First-principles data

With r²SCAN+rVV10, we obtain for the Fd-3m C (100)/P4/nmm LaSF (001) interface an ideal work of separation (W_sep) of 1.75 J/m² and a shortest interatomic distance across the interface of 1.78 Å. Calculations on the Fm-3m Rh (111)/P63/mmc Ru (10-11) interface, lattice match 3 with r²SCAN+rVV10 yield an ideal work of separation (W_sep) of 5.63 J/m², a shortest interatomic distance across the interface of 2.49 Å and a work function of Rh minus that of Ru of 0.0903 eV. Calculations on Fm-3m Ag(111) on I4/m CsAgO(110), fit 2 with r²SCAN+rVV10 (remark: this method failed a lab check: work of separation) yield an ideal work of separation (W_sep) of 0.557 J/m². Calculations on the R-3m PdCoO2 (01-12)/Fm-3m Cu (100) interface, lattice match 4 with r²SCAN+rVV10 yield an ideal work of separation (W_sep) of 2.32 J/m², a shortest interatomic distance across the interface of 1.91 Å and a work function of PdCoO2 minus that of Cu of 0.430 eV.